formula	symmetry	functional	remark	ω_max(Γ) [1/cm]
BaHSCl	P6₃mc	DFT (PBEsol)	without LO-TO splitting	2609